Computed values

Task: estimate the vdW-DF-cx result for trigonal WCrS₂Se₂ in P3m1 (ε_biax = -3% in the (0001) plane).
Answer: E(ε) − E(0) 27.40 meV/atom and ⟨σ∥⟩ (tension positive) -8.460 GPa

Q: What does r2SCAN meta-GGA give for trigonal Mg₂ZnO₃ in P3̄m1 (ε_biax = +2% in the (0001) plane)?
A: The E(ε) − E(0) is 6.467 meV/atom and the ⟨σ∥⟩ (tension positive) is 4.447 GPa.

Q: What does rigid-ion Morse (force field) give for cubic BaZrO₃ in Pm3̄m (ε_biax = +1% in the (110) plane)?
A: The E(ε) − E(0) is 3.068 meV/atom and the ⟨σ∥⟩ (tension positive) is 3.270 GPa.

Task: estimate the DFT (PBEsol) result for tetragonal NbP in I4₁md (ε_biax = +0.5% in the (100) plane).
Answer: E(ε) − E(0) 0.629 meV/atom and ⟨σ∥⟩ (tension positive) 1.589 GPa

Task: estimate the PET-OMAD-S (machine-learned potential) result for cubic SiO₂ in Fd3̄m (uniaxially strained by -2.4% along [001]).
Answer: E(ε) − E(0) 2.338 meV/atom and longitudinal stress in uniaxial tension (+) or compression (−) -1.757 GPa

Q: What does PET-OMat-S (machine-learned potential) give for CoNi3Si8 in Pm-3m (-1.5% biaxial strain in the (111) plane, other dimensions held)?
A: The E(ε) − E(0) is 6.128 meV/atom and the ⟨σ∥⟩ (tension positive) is -5.226 GPa.

Q: What does DFT (PBE) give for rhombohedral InAlAsSb in R3m (ε_biax = -1.2% in the (0001) plane)?
A: The E(ε) − E(0) is 2.763 meV/atom and the ⟨σ∥⟩ (tension positive) is -1.290 GPa.

Q: What does WC give for rhombohedral ScInN₂ in R3̄m (+1.5% (0001) biaxial strain, out-of-plane dimension fixed)?
A: The E(ε) − E(0) is 7.904 meV/atom and the ⟨σ∥⟩ (tension positive) is 7.015 GPa.

Task: estimate the MACE-MPA-0 (machine-learned potential) result for orthorhombic Pb₂ZrTiO₆ in Pmm2 (+2.25% (010) biaxial strain, out-of-plane dimension fixed) (remark: doubtful: it relaxed to a cell whose proportions differ from the given one's by over 8%).
Answer: E(ε) − E(0) 7.478 meV/atom and ⟨σ∥⟩ (tension positive) 3.360 GPa

Task: estimate the DFT (PBEsol) result for monoclinic SnGe₃Se₄ in Cm (shear strain of +6.75% between the [001] and [010] directions).
Answer: E(ε) − E(0) 20.00 meV/atom and τ 4.301 GPa

Task: estimate the PET-OMat-S (machine-learned potential) result for hexagonal Ag₂V₃S₆Te in P6̄2m (uniaxially strained by +2.4% along [11̄00]).
Answer: E(ε) − E(0) 3.288 meV/atom and longitudinal stress in uniaxial tension (+) or compression (−) 2.446 GPa

Task: estimate the DFT (PBEsol) result for monoclinic MgZnO₂ in Pm (shear strain of +0.75% between the [001] and [010] directions).
Answer: E(ε) − E(0) 0.076 meV/atom and τ 0.274 GPa

Q: What does DFT (PBEsol) give for monoclinic KLiTa₂O₆ in C2 (+2% (010) biaxial strain, out-of-plane dimension fixed)?
A: The E(ε) − E(0) is 5.141 meV/atom and the ⟨σ∥⟩ (tension positive) is 3.208 GPa.

Q: What does PBE+D3(BJ) give for In4P3As in R3m (-2% biaxial strain in the (0001) plane)?
A: The E(ε) − E(0) is 8.842 meV/atom and the ⟨σ∥⟩ (tension positive) is -2.738 GPa.

Task: estimate the PBE+D3(BJ) result for Cs2SnI6 in Fm-3m (-2% uniaxial strain along [001]).
Answer: E(ε) − E(0) 0.395 meV/atom and longitudinal stress in uniaxial tension (+) or compression (−) -0.153 GPa

Task: estimate the PET-OMAD-S (machine-learned potential) result for TiHfCN in R-3m (+1% uniaxial strain along [11-20]).
Answer: E(ε) − E(0) 1.252 meV/atom and longitudinal stress in uniaxial tension (+) or compression (−) 3.750 GPa

Task: estimate the optB88-vdW result for La2Cl3I3 in Amm2 (-1.5% uniaxial strain along [100]).
Answer: E(ε) − E(0) 1.107 meV/atom and longitudinal stress in uniaxial tension (+) or compression (−) -0.750 GPa

Task: estimate the DFT (PBE) result for hexagonal GaN (ε_biax = +0.8% in the (101̄0) plane).
Answer: E(ε) − E(0) 1.602 meV/atom and ⟨σ∥⟩ (tension positive) 2.820 GPa

Task: estimate the PET-MAD-S 1.6+D3(BJ) (machine-learned potential) result for Hg2OI in C2/c (+0.8% uniaxial strain along [100]).
Answer: E(ε) − E(0) 0.282 meV/atom and longitudinal stress in uniaxial tension (+) or compression (−) 0.449 GPa

Task: estimate the MACE-MPA-0 (machine-learned potential) result for Fe3CoNi8 in P2/m (-1.5% biaxial strain in the (010) plane).
Answer: E(ε) − E(0) 4.730 meV/atom and ⟨σ∥⟩ (tension positive) -4.688 GPa

Q: What does SevenNet-l3i5 (machine-learned potential) give for TiSiC2 in P63mc (-1.5% uniaxial strain along [1-100])?
A: The E(ε) − E(0) is 1.592 meV/atom and the longitudinal stress in uniaxial tension (+) or compression (−) is -2.833 GPa.

Q: What does PET-MAD-S 1.6+D3(BJ) (machine-learned potential) give for cubic RbSnBr₃ in Pm3̄m (+1% (111) biaxial strain, out-of-plane dimension fixed)?
A: The E(ε) − E(0) is 1.103 meV/atom and the ⟨σ∥⟩ (tension positive) is 0.453 GPa.

Q: What does SevenNet-0 (machine-learned potential) give for FeB-type YNi (ε_biax = +1.5% in the (100) plane)?
A: The E(ε) − E(0) is 1.906 meV/atom and the ⟨σ∥⟩ (tension positive) is 1.004 GPa.

Task: estimate the GFN1-xTB (tight binding) result for trigonal In₄Ga₃AlN₈ in P3m1 (-1.5% (112̄0) biaxial strain, out-of-plane dimension fixed).
Answer: E(ε) − E(0) 4.521 meV/atom and ⟨σ∥⟩ (tension positive) -3.337 GPa

Task: estimate the GFN1-xTB (tight binding) result for monoclinic InGa₃O₆ in Cm (ε_biax = +3% in the (010) plane).
Answer: E(ε) − E(0) 14.31 meV/atom and ⟨σ∥⟩ (tension positive) 6.123 GPa

Q: What does PET-OMat-S (machine-learned potential) give for orthorhombic TaWN₂ in Pmm2 (ε_biax = -3% in the (100) plane)?
A: The E(ε) − E(0) is 41.64 meV/atom and the ⟨σ∥⟩ (tension positive) is -21.67 GPa.

Task: estimate the MACE-MPA-0 (machine-learned potential) result for orthorhombic In₂NAs in Pmn2₁ (+3.6% (001) biaxial strain, out-of-plane dimension fixed).
Answer: E(ε) − E(0) 28.37 meV/atom and ⟨σ∥⟩ (tension positive) 5.450 GPa

Q: What does DFT (PBE) give for a sheet of MoTe2 (+1.5% biaxial strain in its plane)?
A: The E(ε) − E(0) is 5.754 meV/atom and the mean in-plane 2D stress (positive = tensile) is 1.618 N/m.

Q: What does DFT (PBE) give for InGaN2 in Cm (+3% uniaxial strain along [100])?
A: The E(ε) − E(0) is 7.076 meV/atom and the longitudinal stress in uniaxial tension (+) or compression (−) is 5.547 GPa.

Task: estimate the DFT (PBEsol) result for In3AlN4 in C2/m (-1% uniaxial strain along [001]).
Answer: E(ε) − E(0) 0.861 meV/atom and longitudinal stress in uniaxial tension (+) or compression (−) -2.303 GPa

Q: What does MACE-MPA-0 (machine-learned potential) give for orthorhombic RuNi₃Si₈ in Cmmm (ε_biax = -0.5% in the (001) plane)?
A: The E(ε) − E(0) is 0.383 meV/atom and the ⟨σ∥⟩ (tension positive) is -0.890 GPa.

Q: What does PET-OMAD-S (machine-learned potential) give for an isolated sheet of Ge₂PBr (strained -1.2% along both in-plane axes)?
A: The E(ε) − E(0) is 1.839 meV/atom and the mean in-plane 2D stress (positive = tensile) is -1.206 N/m.